DFT results

* Si (space group Fd-3m, No. 227), substitutional Ga on the Si site at the 30° Shockley partial dislocation, Burgers vector 1/6⟨112⟩, line along ⟨110⟩, glide plane (111), core structure: glide set, with its core atoms paired along the line, one defect per 15.4 Å of line: HSE06 on r2SCAN geometries (remark: the same calculation in r2SCAN missed its lab check) binding energy to the dislocation (positive if they attract, Fermi level 0.16 eV above the valence band) 0.34 eV, binding energy to the dislocation (positive if they attract, Fermi level 1.11 eV above the valence band) 0.27 eV
* gas-phase dissociative electron attachment e⁻ + SiEt(OMe)2 → SiEt(OMe) + OCH3⁻: PBE0-D3(BJ)//ωB97X-D3(BJ) (remark: not checked against measurements) thermochemical threshold energy at 0 K 1.94 eV
* S at the Σ3 (112)[1-10] symmetric tilt grain boundary in bcc Mo, substituting on the most open Mo site, one solute atom per 0.73 nm²: r²SCAN (remark: this method missed its lab check) segregation energy from a substitutional site in bulk Mo (negative if bound) -0.26 eV
* isolated neutral B–Ta atom pair, lowest electronic state found, head-on collision, by centre-of-mass energy: scalar-relativistic Hartree-Fock (remark: not checked against measurements; lacks spin-orbit coupling, which matters here) distance of closest approach (at 1 eV) 1.636 Å, distance of closest approach (at 3 eV) 1.509 Å, distance of closest approach (at 10 eV) 1.296 Å, distance of closest approach (at 30 eV) 1.068 Å, distance of closest approach (at 100 eV) 0.823 Å, distance of closest approach (at 300 eV) 0.613 Å
* the reaction cyclo[CCH2CH2CH(O)CHCH2CH2CH]* → cyclo[CCH(O)CH2CH2CCHCH2CH2]* + H* on Rh(111): harmonic transition-state theory on rev-vdW-DF2 (remark: this method missed its lab check on barriers) log10 of the forward rate constant in s⁻¹ (200 °C) 12.0, log10 of the forward rate constant in s⁻¹ (300 °C) 12.2, log10 of the forward rate constant in s⁻¹ (400 °C) 12.4, log10 of the backward rate constant in s⁻¹ (300 °C, per site at unit coverages) 7.8
* Hf in place of one Si atom 3.1 Å below the Si-terminated PtSi(011) surface, axes b < a < c: RPBE on rescaled rev-vdW-DF2 geometries (remark: the same calculation in rev-vdW-DF2 missed its lab check on pure metals) substitution energy (Hf taken from solid Hf, Si returned to solid Si) -0.30 eV, segregation energy (from the like site 5.1 Å deep, negative if this site is favored) -0.46 eV
* Al2O3 (space group R-3c), corundum-type structure, in hydrostatic tension: r²SCAN (remark: on a k-mesh that may miss the band edges) theoretical band gap (at 0% mean linear strain) 7.19 eV, theoretical band gap (at 0.8% mean linear strain) 6.89 eV, theoretical band gap (at 2% mean linear strain) 6.45 eV, theoretical band gap (at 4% mean linear strain) 5.73 eV, theoretical band gap (at 6% mean linear strain) 5.05 eV, theoretical band gap (at 8% mean linear strain) 4.42 eV
* isolated neutral V–Se atom pair, lowest electronic state found, head-on collision, by centre-of-mass energy: scalar-relativistic r2SCAN (remark: not checked against measurements; r2SCAN's free V atom has a configuration that isn't the lowest in CCSD(T)) distance of closest approach (at 1 eV) 1.681 Å, distance of closest approach (at 3 eV) 1.622 Å, distance of closest approach (at 10 eV) 1.483 Å, distance of closest approach (at 30 eV) 1.284 Å, distance of closest approach (at 100 eV) 1.022 Å
* amorphous oxide with a metal composition of In:Ga:Zn = 10:1:1, O atom (neighbours In at 2.14 Å (which has 5 O), In at 2.17 Å (5 O), In at 2.22 Å (5 O), In at 2.31 Å (6 O); 2.76 Å from the defect) at an O vacancy holding one H (charge +1; as H on metal; the missing O was bonded to 2 In and 1 Ga; nearest metals Ga at 2.0 Å, In at 2.4 Å, In at 2.7 Å, In at 3.1 Å and In at 3.3 Å): HSE06 ΔSCF on r2SCAN geometries (remark: not checked against measurements; a learned potential made the glass; without the cell's charged background, about 0.2 eV higher per unit of positive charge) core-level O 1s binding-energy shift (relative to its element's mean in the defect-free film) 0.28 eV
* gas-phase reaction [Cu(OMe)]2 → 2 Cu(OMe): a collision-limit estimate on ωB97M-V//PBE0-D3(BJ) (remark: not checked against measurements; unsure, as CCSD(T) disagrees) log10 of an upper bound on the high-pressure rate constant in s⁻¹ (200 °C) -3.3, log10 of an upper bound on the high-pressure rate constant in s⁻¹ (300 °C) 0.4, log10 of an upper bound on the high-pressure rate constant in s⁻¹ (400 °C) 3.0
* transfer of one H atom from adsorbed cyclo[CH2CH2CH2CHCH] to the surface, giving cyclo[CH2CH2CHCHCH]*, on the silicon-terminated (10-12) facet of NbSi2: harmonic transition-state theory on rev-vdW-DF2 (remark: this method missed its lab check on barriers; the barrier may be too low, as DFT didn't follow the whole path) log10 of the forward rate constant in s⁻¹ (200 °C) 5.6, log10 of the forward rate constant in s⁻¹ (300 °C) 6.9, log10 of the forward rate constant in s⁻¹ (400 °C) 7.8, log10 of the backward rate constant in s⁻¹ (300 °C, per site at unit coverages) 5.6, log10 of the reaction probability per collision from the gas (300 °C) -1.7
* wurtzite GaN containing 8.33 at.% yttrium relative to total cations, (0001) film at +1% biaxial strain, one quasi-random Ga44Y4N48 cell: r²SCAN (remark: not checked against measurements) longitudinal sound speed along c at open circuit 7.46 km/s
* Si32C16O48H32 model of organosilicate glass (SiCOH) in which one bridge in four is CH2, one H2O molecule, at one cell's lowest site, centred 2.26 Å from the nearest atom of the undisturbed glass, closest contact H to O 1.95 Å, at rest: r2SCAN+rVV10 (remark: the glass is a bond-switching model) harmonic wavenumber of the guest with the glass held still (highest mode) 3730 cm-1, harmonic wavenumber of the guest with the glass held still (2nd highest mode) 3640 cm-1, harmonic wavenumber of the guest with the glass held still (3rd highest mode) 1630 cm-1, harmonic wavenumber of the guest with the glass held still (4th highest mode) 580 cm-1, harmonic wavenumber of the guest with the glass held still (5th highest mode) 520 cm-1, harmonic wavenumber of the guest with the glass held still (6th highest mode) 430 cm-1
* the reaction AlH3(N(CH3)3)* → AlH3* + N(CH3)3* on Al/Sc-terminated Al3Sc(111): RPBE//rev-vdW-DF2 (remark: it probably has a faster way to split) activation barrier from the adsorbed reactant 0.52 eV, energy of the transition state relative to the gas-phase reactant -0.18 eV
* the gas-phase dissociative ionization e⁻ + GaHBr2 → GaHBr⁺ + Br + 2 e⁻: r2SCAN-D4//ωB97X-D3(BJ) (remark: not checked against measurements) thermochemical threshold energy at 0 K 11.24 eV
* 4H-SiC, O interstitial defect adjacent to a H interstitial defect (O_i–H_i), 4H polytype, charge 0, spin 1/2, about C1 symmetry, nucleus: C with 4 Si at 1.87 to 1.90 Å, 4.57 Å from the atom with the most spin: HSE (remark: this charge is never the stable one) principal ¹³C hyperfine value (smallest in size) 22.7 MHz, principal ¹³C hyperfine value (middle in size) 22.8 MHz, principal ¹³C hyperfine value (largest in size) 26.3 MHz, core-polarization part of the isotropic ¹³C hyperfine coupling -0.70 MHz